Computed values

aqueous cleavage of the Si-O bond of SiF2-O in the ring SiF2O(SiH2O)3 (a cluster model of SiO2) by water, 3 further explicit waters, in pure water, an alternative to the lowest path found, associative path by LC-ωPBE-D3(BJ)/SMD//B3LYP-D4 (remark: this method missed its lab check) → Gibbs energy barrier at 25 °C (largest rise from the reactants or any minimum reached first) 44.3 kJ/mol
dried a-SiO2 with strained, exposed Si atoms and 1.4 free OH groups per nm², C atom (in C4F6; bonded to 2 F and C, and to O of the surface) of reacted hexafluorobutadiene (inserted into a surface Si-O bond), coverage 0.69 per nm² by r2SCAN+rVV10 (remark: one small patch, and a learned potential made the glass; the surface is metastable, as it has a lower form; other products may be lower) → bond length C-F 1.36 Å, bond length C-C 1.55 Å, bond length C-O (to the surface) 1.35 Å, height above the adsorbate-free surface's top heavy atom -0.5 Å
clean (0001) surface of ruthenium, reaction Ru(dmbd)(CO)3 → Ru(dmbd)(CO)2* + CO* (Ru(dmbd)(CO)3 = tricarbonyl(2,3-dimethylbutadiene)ruthenium) at a full inhibitor layer of acetic acid (bound by AcOH → C2H3O2* + ½ H2; 7.6 per nm²), less one molecule per cell,, 1.57 nm² cell by r2SCAN+rVV10 (remark: not checked against measurements; a higher saddle may lie on the way; from a constrained structure, not a true saddle; the inhibitors move aside, over an unknown barrier) → transition-state energy (relative to the separated reactants) 1.36 eV, activation barrier (from the adsorbed state) 1.90 eV
InGaZnO4 in the amorphous state, In atom (with a share of the trapped electrons; neighbours O at 2.08, 2.17 and 2.26 Å; nearest metal Ga at 2.64 Å; 1.57 Å from the defect) at an O vacancy holding one H (charge -1; as H on metal; the missing O was bonded to 1 In, 1 Ga and 1 Zn; nearest metals In at 1.6 Å, Ga at 1.7 Å, Zn at 2.5 Å, Zn at 2.7 Å and Ga at 3.7 Å) by LAK ΔSCF on r2SCAN geometries (remark: not checked against measurements; a learned potential made the glass; metals trap two of the electrons, and in HSE06 such forms are almost never as stable as charge +1; without the cell's charged background, about 0.2 eV higher per unit of positive charge) → core-level In 3d binding-energy shift (relative to its element's mean in the defect-free film) -0.04 eV
bare W(110), 3-hexyne adsorbed, 1.13 nm² cell by optB88-vdW//r2SCAN+rVV10 (remark: not checked against measurements) → molecular adsorption energy (negative if bound) -4.30 eV
N(CH3)2 adlayer/MoSi2(10-11) (hexagonal phase, Si-terminated), 1.07 nm² cell by rev-vdW-DF2 (remark: not checked against measurements) → mean formation energy per adsorbate (0.9 per nm², against CH4(g), NH3(g) and H2(g)) 0.80 eV, mean formation energy per adsorbate (1.9 per nm², against CH4(g), NH3(g) and H2(g)) 0.90 eV, mean formation energy per adsorbate (2.8 per nm², against CH4(g), NH3(g) and H2(g)) 1.00 eV
amorphous HfO2 with 6.7 F per nm², ligand transfer F* + Zn(C2H5)2 → C2H5* + ZnF(C2H5), which hands C2H5 to a top Hf atom (originally bonded to 5 F and 1 O), 1.19 nm² cell by transition-state theory on r2SCAN+rVV10 (remark: this method missed its lab check on barriers; a higher saddle may lie on the way; one patch of a glass that a learned potential made; the barrier may be largely the molecule's release from another site; the products lie above the transition state; the surface is metastable, as it has a lower form) → log10 of the rate constant of crossing the barrier in s⁻¹ (from the adsorbed state, 150 °C) -1.3, log10 of the rate constant of crossing the barrier in s⁻¹ (from the adsorbed state, 250 °C) 1.2, log10 of the rate constant of crossing the barrier in s⁻¹ (from the adsorbed state, 350 °C) 2.9
cubic diamond (C), interstitial B (B_i) diffusion, path: the lowest for long-range travel, charge +1 by DFT (r2SCAN) → migration barrier 0.78 eV
oxygen vacancy (V_O) close to the interface between amorphous HfO2 and amorphous In3GaZn2O8, 0.5 Å into the amorphous In3GaZn2O8 from interface 1, total charge 0, reaction: the O vacancy + H2 → 2 H on its cations by r2SCAN + transition-state theory with a kT/h prefactor (remark: one path at one site in one model; not checked against measurements) → log10 of the zero-point-corrected forward rate per second (at 125 °C) 1.9, log10 of the zero-point-corrected forward rate per second (at 400 °C) 6.6, log10 of the zero-point-corrected reverse rate per second (at 125 °C) 1.8, log10 of the zero-point-corrected reverse rate per second (at 400 °C) 6.6
a free-standing (010) film of 6 cation layers cut from monoclinic (P21/c) ZrO2, in-plane lattice relaxed, with areas as cut, bare by PBEsol on r2SCAN+rVV10 geometries (remark: not checked against measurements) → surface energy (mean of both faces) 1.28 J/m2, energy relative to the bulk monoclinic (P21/c) phase 355.9 meV per cation, magnitude of the difference between its faces' vacuum levels 0.00 eV
alpha-GaN, substitutional P on the N site complexed with a missing N atom, in the lowest form on its migration path by hybrid DFT (HSE06) (remark: a rival form or path lies close; not checked against measurements) → relaxation volume (charge +1, Fermi level at the valence band top) 13.2 Å³, relaxation volume (charge +1, Fermi level at the conduction band bottom) 19.3 Å³
gas-phase dissociative electron attachment e⁻ + SnCp(OH) → Sn(OH) + Cp⁻ by PBE0-D3(BJ)//ωB97X-D3(BJ) (remark: not checked against measurements) → thermochemical threshold energy at 0 K 0.93 eV
wurtzite AlN with 16.7% Mg and 16.7% Si on the cation sublattice, (0001) film at +2% biaxial strain, one quasi-random Al32Mg8Si8N48 cell by r2SCAN+rVV10 → mean Born effective charge of N (perpendicular to c) -2.53 e, mean Born effective charge of N (along c) -2.68 e
aqueous cleavage of the Si-Si bond of Si(SiH3)(CH3)(OH)-SiH3 (a cluster model of silicon with carbon) by OH⁻, 3 further explicit waters, etchant at 1 mol/L, associative path by LC-ωPBE-D3(BJ)/SMD//B3LYP-D4 (remark: this method missed its lab check; the change with temperature is unreliable; B3LYP-D4 and ωB97M-V disagree, so the saddle may be misplaced) → log10 of the Eyring rate per bond in s⁻¹ (80 °C, 1 mol/L of etchant) 1.8
isolated Ti⁰–Cr⁰ atom pair, lowest electronic state found, spin-unrestricted by scalar-relativistic r2SCAN → expectation value of S² (0.2 Å apart) 2.00, expectation value of S² (0.25 Å apart) 2.01, expectation value of S² (0.3 Å apart) 2.01, expectation value of S² (0.35 Å apart) 2.01, expectation value of S² (0.4 Å apart) 2.01, expectation value of S² (0.45 Å apart) 2.01
the gas-phase ion-pair formation e⁻ + LaO → La⁺ + O⁻ + e⁻ by PBE0-D3(BJ)//ωB97X-D3(BJ) (remark: not checked against measurements; an atom's spin-orbit lowering may be too small) → thermochemical threshold energy at 0 K 11.80 eV
reaction in which the F⁻ anion in water splits the Si–N bond of Si(NH2)-NH at one vertex of a Si4(NH)6 cage mimicking silicon nitride (all other vertices bearing H), 3 further explicit waters, etchant at 1 mol/L, associative path by r2SCAN-D4/SMD//B3LYP-D4 (remark: this method missed its lab check; ωB97M-V's Si-N barriers are far below those from measured etch rates) → Gibbs energy barrier at 25 °C (largest rise from the reactants or any minimum reached first) 50.0 kJ/mol, log10 of the Eyring rate per bond in s⁻¹ (25 °C, 1 mol/L of etchant) 4.0
clean (110) surface of molybdenum, MoCl5 adsorbed on a full inhibitor layer of 1-octanethiol (bound by OctSH → C8H17S* + ½ H2; 5.9 per nm²), 1.54 nm² cell, gas at 10 Pa by transition-state theory on rev-vdW-DF2//r2SCAN+rVV10 (remark: not checked against measurements; the adsorbed precursor is ionized, so this holds only at about one per cell; with estimated vibrations) → log10 of the equilibrium fractional coverage by the intact molecule, ignoring reactions (400 °C) -6.3
rutile GeO2 (space group P4_2/mnm), substitutional As on the Ge site complexed with substitutional N on the O site, charge 0, atom: Ge with 1 N at 1.86 Å and 5 O at 1.90 to 1.96 Å, 1.9 Å from the defect by HSE06 ΔSCF on r2SCAN geometries (remark: such values missed their lab check) → core-level Ge 2p binding-energy shift (relative to the perfect crystal) -0.43 eV
the reaction chain-C6* → 2 CCC* on Si-terminated Mo3Si(110), chain-C6: a chain of bare carbon atoms by rev-vdW-DF2 (remark: a much lower path may exist) → C-C distance in the transition state (breaking bond) 1.85 Å, magnitude of the transition state's imaginary frequency (rigid slab) 464 cm-1, net Bader charge on the adsorbate in the transition state -3.79 e, zero-point correction to the forward barrier -0.13 eV
wurtzite Al0.75Sc0.25N with Ca on 2.08% of the cation sites and Zr on 2.08% of the cation sites, stress-free, one quasi-random Al34Sc12ZrCaN48 cell by DFT-LDA (remark: the same calculation in r2SCAN+rVV10 missed its lab check) → electromechanical coupling kt² 19.2 %
dissociation of adsorbed Al(C2H5)(CH3) into adsorbed Al(CH3) and C2H5 on the Al-terminated Al3Ti(110) surface by harmonic transition-state theory on optB88-vdW//rev-vdW-DF2 (remark: the same calculation in rev-vdW-DF2 missed its lab check on barriers; no saddle, as the path falls straight to the products) → log10 of the forward rate constant in s⁻¹ (200 °C) 11.6, log10 of the forward rate constant in s⁻¹ (300 °C) 11.7, log10 of the forward rate constant in s⁻¹ (400 °C) 11.8, log10 of the backward rate constant in s⁻¹ (300 °C, per site at unit coverages) 11.3
wurtzite Al0.75Sc0.25N with Ga on 16.7% of the cation sites, (0001) film at +2% biaxial strain, one quasi-random Al28Sc12Ga8N48 cell by DFT (r2SCAN) (remark: the same calculation in r2SCAN+rVV10 missed its lab check) → electromechanical coupling kt² 19.9 %
the gas-phase reaction GaH3 + H2O → GaH2(OH) + H2 by CCSD(T)//PBE0-D3(BJ) (remark: not checked against measurements; the barrier from the reactants' complex may be much higher) → activation enthalpy at 298 K (one step, from separated reactants) 47.1 kJ/mol
amorphous oxide with a metal composition of In:Ga:Zn = 1:3:2, O atom (bonded to 3 Zn; to 1 Ga and 2 Zn without the defect; 2.70 Å from the defect) at an O vacancy (charge +2; the missing O was bonded to 1 In, 1 Ga and 1 Zn; nearest metals In at 2.2 Å, Ga at 2.5 Å, Zn at 2.7 Å, Zn at 3.0 Å and Ga at 3.8 Å) by DFT (r2SCAN) (remark: not checked against measurements; a learned potential made the glass; includes a lasting rearrangement of the glass; without the cell's charged background, about 0.2 eV higher per unit of positive charge; with the core hole its sign may differ) → initial-state O 1s binding-energy shift (relative to its element's mean in the defect-free film) -0.67 eV, initial-state O 1s binding-energy shift (relative to the same atom without the defect) -0.47 eV
tetragonal polymorph of Hf0.5Zr0.5O2 (P42/nmc) with 12.5% of its cation sites taken by Al and 12.5% by Ta, stress-free, one quasi-random Hf12Zr12Al4Ta4O64 cell by hybrid DFT (HSE06) (remark: not checked against measurements; the tetragonal cell is distorted, and is tetragonal only on average) → shortest edge of the pseudocubic cell 5.023 Å, middle edge of the pseudocubic cell 5.058 Å, longest edge of the pseudocubic cell 5.244 Å
BPSG dielectric containing three boron and two phosphorus atoms per 14 silicon atoms (represented by Si28B6P4O75), reaction Si-O + HF → Si-F + H-O of one molecule with one Si-O bond, at one 1.61 Å bond picked as typical, with the attacked Si bonded to 4 O, and the leaving O to 2 Si at an angle of 150° to the bond, in the product by r2SCAN+rVV10 (remark: the glass is a bond-switching model) → Bader charge of the attacked Si 3.28 e, Bader charge of the leaving O -1.45 e, Bader charge of the molecule's F -0.85 e, Bader charge of the transferred H 0.66 e
rutile TiO2 with 3 Sc for Ti and 1 interstitial Sc in 12 formula units, lowest arrangement found, stress-free, space group P1, the ideal rutile cell's axes a ≤ b by DFT-LDA (remark: not checked against measurements; the rutile cell can't hold a distortion that may lower it; undoped rutile TiO2 comes out much too soft; includes local shifts around the defects) → mean polar displacement of Ti along a 0.004 Å, mean polar displacement of Ti along b 0.024 Å, mean polar displacement of Ti along c 0.037 Å, ionic polarization from formal charges 8.7 μC/cm²
OH-terminated amorphous TiO2 (4.1 OH nm⁻²), HfCl4 adsorbed on a full inhibitor layer of ethanol (bound by EtOH + OH* → C2H5O* + H2O; 4.1 per nm²), less one molecule per cell,, 1.46 nm² cell, gas at 10 Pa by transition-state theory on HSE06-D3(BJ)//r2SCAN+rVV10 (remark: not checked against measurements; one patch of a glass that a learned potential made; with estimated vibrations) → log10 of the equilibrium fractional coverage by the intact molecule, ignoring reactions (250 °C) 0.0
Si(111) with a monolayer of H (one on each outermost Si atom), etch step (*Si)3SiH + CF3(g) → (*Si)3Si• + CHF3(g) (CF3• taking H), 1.15 nm² cell by r2SCAN+rVV10 → zero-point correction to the adsorption energy before reaction 0.01 eV, zero-point correction to the reaction energy (from the separated reactants to the separated products) 0.14 eV
Cu (space group Fm-3m), interstitial N, under 1 bar each of NH3 and H2, if no compound forms by RPBE on rescaled r2SCAN geometries (remark: the same calculation in r2SCAN missed its lab check on heats of solution) → log10 of the solubility in N atoms per host atom (100 °C) -37.4, log10 of the solubility in N atoms per host atom (400 °C) -20.2, log10 of the solubility in N atoms per host atom (800 °C) -12.0
HfO2 (polar orthorhombic, Pca2_1) co-doped with Y on 6.25% and Ti on 3.12% of cation sites, with charge-compensating vacancies on 1.56% of the O sublattice, stress-free, one quasi-random Hf29Y2TiO63 cell by DFT-LDA (remark: not checked against measurements) → Hill bulk modulus 233 GPa, Hill shear modulus 109 GPa